Ba4Rh3ZrO12 (R-3m) | DFT (r2SCAN) | minimum rhodium–oxygen bond distance d_min: 1.98 angstrom | minimum zirconium–oxygen bond distance d_min: 2.08 angstrom | minimum barium–oxygen bond distance d_min: 2.83 angstrom
RhSi3P2 (P1) | DFT (r2SCAN) | mean atomic volume: 16.6 Å3/atom
Pd5Ag (Cmmm) | DFT (r2SCAN) | resistivity–mean free path product along the worst axis: 9.34 ×10⁻¹⁶ Ω m² | degree of spin polarization of the current: 12 %
Sr3Y(BO3)3 (R-3) | DFT (r2SCAN) | slope of Eg versus pressure: 114 meV/GPa | calculated derivative of the band gap with respect to ln V: -6.95 eV | calculated dE_g^dir/d ln V: -7.44 eV | bulk modulus: 60.8 GPa
Sr2Ni4ZnAs3 (P-4m2) | DFT (r2SCAN) (remark: metallic, and in good metals electrons carry most of the heat) | bulk-to-shear modulus ratio: 2.13 | longitudinal sound velocity vL: 4.88 km s⁻¹ | sound velocity vT (shear mode): 2.62 km s⁻¹ | vm: 2.93 km s⁻¹ | Debye temperature θD: 339 K | minimal lattice thermal conductivity (k_min): 0.85 W/m-K
LaCuS2 (P21/c) | DFT (r2SCAN) | electron DOS mass mde: 0.74 m0 | effective density of states for electrons at T = 300 K: 1.6e+19 per cm³ | energy separation to the next conduction band: 0.56 eV | effective hole mass: 0.65 m0 | effective hole mass for density of states calculations: 0.84 m0 | effective valence band density of states (300 K): 1.9e+19 per cm³
ZnGa5Al (P4/mmm) | DFT (r2SCAN) | E_form: 0.12 eV atom⁻¹
Y4Pt3Zn (Pmm2) | DFT (r2SCAN) | N_4d(EF) of Y in states/(eV·Y atom): 0.74 | N_5d(EF) of Pt in states/(eV·Pt atom): 0.10 | N_3d(EF) of Zn in states/(eV·Zn atom): 0.008
Ca2AgAu3Zn4 (P-4m2) | DFT (r2SCAN) | 400–700 nm absorption cross section per volume of a sphere in water in the small-particle limit: 23 μm²/μm³ | 700–1350 nm absorption cross section per volume of a sphere in water in the small-particle limit: 3.0 μm²/μm³
Y2ZrGaN (P4/mmm) | DFT (r2SCAN) | electric field gradient Vzz at Y: -13.7 ×10²¹ V/m² | quadrupole asymmetry parameter for yttrium: 0.30 | electric field gradient Vzz at Zr: -24.5 ×10²¹ V/m² | quadrupole asymmetry parameter for zirconium: 0.00 | magnitude of e²qQ/h at the Zr site: 104 MHz | frequency of the uppermost Zr NQR line: 31.3 MHz
Sr2SnSe3 (C2/c) | r2SCAN+rVV10 | energy separation between the two highest valence bands: 0.00 eV
Mn3O4F2 (P1) | r2SCAN+U | mean atomic volume: 10.5 Å3/atom
NdCo12B6 (R-3m) | DFT (r2SCAN) | mean Bader charge on neodymium atoms: 1.70 e | mean Bader charge on cobalt atoms: 0.05 e | mean Bader charge on boron atoms: -0.39 e
Mg2Zn6Ga (P-3m1) | DFT (r2SCAN) | real part of the dielectric constant at a wavelength of 633 nm: -34 | ε2 at 633 nm: 42
C6H10CdN4O8S2 (P21/c) | r2SCAN+rVV10 shifted to the HSE06 gap | direct absorption edge (α = 1 μm⁻¹): 6.22 eV | calculated absorption edge offset above Eg: 0.25 eV | direct absorption edge (α = 10 μm⁻¹): 6.37 eV | direct optical absorption coefficient α at λ = 589 nm: 0.00 per μm | η_max of an ideal 0.5 μm thick solar cell (direct transitions only): 0.0 %
MnNiIrAl (F-43m) | DFT (r2SCAN) | lightness in the CIE L*a*b* color space: 77 | CIE a*: 1 | CIELAB yellow-blue coordinate b*: 9 | C*: 10